DFT results

r2SCAN+rVV10 predicts that Ba4Bi2N (space group I4/mmm, tetragonal) has a N-projected spin moment magnitude from a calculation with spin-orbit coupling of 0.56 μ_B and a net μ_spin (SOC) of 0.58 μB per formula unit.